compound, space group, case, functional, result
WZrTi2Si8, Amm2, on the lattice of HfZrTi2Si8, DFT-r2SCAN, mean distance to the closest neighbouring atom 2.539 Å; mean bond length between the W site and its 10 nearest neighbours 2.758 Å
tetragonal Pb3STe2, I4/mmm, ordered I4/mmm structure, PW91, calculated band-gap energy 0.30 eV